Simulation summary

## amorphous 10:1:1 indium-gallium-zinc oxide, O atom (bonded to 3 In and 1 Zn; 3.02 Å from the defect) at interstitial H (charge -1; as a hydroxyl; nearest metals In at 2.6 Å, In at 2.7 Å, In at 2.7 Å, In at 2.8 Å and In at 2.9 Å)
r2SCAN results
remark: not checked against measurements; a learned potential made the glass; it may ionize in a larger cell; metals trap two of the electrons, and in HSE06 such forms are almost never as stable as charge +1; without the cell's charged background, about 0.2 eV higher per unit of positive charge; with the core hole its sign may differ
initial-state ΔBE(O 1s) vs. the O mean in the defect-free film: 0.56 eV
initial-state contribution to the O 1s binding energy shift, referenced to the same atom with no defect present: 0.07 eV

## a free-standing (111) film of 3 cation layers cut from polar orthorhombic (Pca21) ZrO2, polar axis c, with 4 H2O taken up on each face and 1 × (H⁺ taken off on the positive face and H⁺ added on the negative face) per 46 Å² cell
HSE06 on r²SCAN+rVV10 geometries results
remark: not checked against measurements
surface energy per unit area (mean of both faces, relative to the crystal and free H2O at 0 K): -0.19 J/m²
E$_{rel}$ w.r.t. monoclinic P21/c bulk and H$_{2}$O(g) at 0 K: -29.0 meV per cation
ΔE$_{bulk}$ of the parent phase relative to the m-phase (P21/c): 62.7 meV per cation
ΔE per cell for H$_{2}$O uptake by the bare film (ΔE < 0 is favorable): -7.905 eV

## SiGe (F-43m) with N replacing 3.12% of the Ge atoms (7.3×10²⁰ cm⁻³), ordered alloy, neutral dopants in a periodic supercell, undoped r2SCAN lattice parameters, 3m site symmetry, without SOC
LAK on r²SCAN geometries results
remark: not checked against measurements
E$_{c}$(L) − E$_{CBM}$ in the undoped host: 0.451 eV

## transition state in the aqueous cleavage of the Sc-O bond of ScF2(H2O)-OSc(OH)2(H2O) (a cluster model of Sc2O3) by acid hydrolysis with H3O⁺, 3 further explicit waters, etchant at 1 mol/L, hydrolysis; at this point: Sc-O breaks
B3LYP-D4/C-PCM results
Sc–O(leaving group) distance: 3.033 Å
imaginary frequency magnitude: 100 1/cm

## gaseous V(SH)3, name: tris(sulfanyl)vanadium
PBE0-D3(BJ)//ωB97X-D3(BJ) results
remark: the singlet is spin-contaminated, so the true gap is probably about twice this
ΔE$_{elec}$(singlet − triplet): 0.45 eV

## reaction Ir(cyclo[CCH2CH2CHCHCH2CH2CH])* → Ir* + cyclo[CCH2CH2CHCHCH2CH2CH]* on Ir(111) precovered with 3.9 C per nm², slab area 1.03 × 10⁻¹⁴ cm² per cell
harmonic transition-state theory on rev-vdW-DF2 results
remark: this method missed its lab check on clean surfaces' barriers; the layer rearranges into a higher form than its reference, and a lower one may exist; the search may have missed a lower arrangement of the layer; a lower path may have been missed; DFT didn't follow the whole path
log10 of the forward rate constant in s⁻¹ at 200 °C: -9.9
log10 of the forward rate constant in s⁻¹ at 300 °C: -6.0
log10 of the forward rate constant in s⁻¹ at 400 °C: -3.2
log10 of the site-normalized backward rate constant in s⁻¹ at unit coverages, 300 °C: 7.6

## NbN (P$\bar{6}$m2), Mo diffusing by the vacancy mechanism, substitutional on the Nb site, paired with V_Nb
PBEsol on r²SCAN geometries results
remark: the same calculation in r2SCAN missed its lab check
activation energy of diffusion at a fixed vacancy concentration: 3.20 eV

## amorphous In-Ga-Zn oxide (In:Ga:Zn = 1:1:2), O atom (bonded to 1 Ga and 2 Zn; to 1 In, 1 Ga and 2 Zn without the defect; 2.88 Å from the defect) at an O vacancy holding one H (charge -1; as H on metal; the missing O was bonded to 2 In and 2 Zn; nearest metals In at 1.7 Å, Zn at 1.9 Å, Zn at 2.0 Å, Zn at 2.6 Å and Zn at 3.3 Å)
HSE06 on r²SCAN geometries results
remark: such values missed their lab check; a learned potential made the glass; it may ionize in a larger cell; metals trap two of the electrons, and in HSE06 such forms are almost never as stable as charge +1; includes a lasting rearrangement of the glass
NQCC C_Q for ¹⁷O: -3.87 MHz

## process e⁻ + RuCl₂(CO) → RuCl₂⁻ + CO (DEA, gas phase)
ωB97M-V//ωB97X-D3(BJ) results
remark: not checked against measurements
minimum energy thermochemically required for the reaction at 0 K: -1.61 eV

## vacant O site in a stack of non-crystalline HfO$_{2}$ between TaN(001) contacts with 4.8×10¹⁴ more O atoms per cm², distance to the outermost electrode plane 8.1 Å, interface 2, in am-HfO$_{2}$, coordination 3 Hf, sheet density 8.0×10¹³ cm⁻²
HSE06 results
remark: one site in one model; only metastable here; another charge is nearly as low
defect charge state with E$_{F}$ aligned to the electrode Fermi level: 0.00 e
number of electrons the electrode gains from the defect, from Bader analysis: -0.03
shortest Hf-Hf distance across the vacancy: 3.33 Å

## CH$_{2}$C(OH)CHCO* on Ni(111)
r²SCAN+rVV10//rev-vdW-DF2 results
remark: the same calculation in rev-vdW-DF2 missed its lab check on binding energies
Gibbs adsorption energy within the harmonic approximation at 200 °C and 10 Pa: -1.34 eV
Gibbs adsorption energy within the harmonic approximation at 300 °C and 10 Pa: -1.03 eV
Gibbs adsorption energy within the harmonic approximation at 400 °C and 10 Pa: -0.73 eV

## bare α-Al2O3(0001), Si atom (bonded to 2 H and 2 I, and to O of the surface) of intact adsorbed SiH2I2, coverage 0.73 per nm²
HSE06 ΔSCF on r²SCAN+rVV10 geometries results
remark: its lab check passed, but had no case like this; at best metastable, as a reacted form is lower
Si 2p3/2 BE (vs. E$_{vac}$ of the adsorbate-free surface, one-point calibration to experiment): 107.96 eV